According to r2SCAN meta-GGA, CaRe₈Ru₄₇ intermetallic (#187) has a heat of formation of 0.00 eV atom⁻¹.